Simulation summary

crystal; symmetry; case; theory; work function [eV]
GeNi16P5(1-30); P-1; treated as non-magnetic; r²SCAN; 4.91
Ba2Ca4Co6I3(0001); P-6m2; -; r²SCAN; 4.11
CaLaIn; P63/mmc; (0001) surface; r²SCAN; 2.65
Rh3Te2(130); Cmcm; -; r²SCAN; 4.67
ScNiZn; Pnma; (210) surface, no spin; r²SCAN; 3.95
Zr5CuSn3; P63/mcm; (10-10) surface; r²SCAN; 4.32
B2 GaNi(111); -; treated as non-magnetic; LDA; 4.86
YZr2N3; P-3m1; (01-13) surface; LDA; 2.59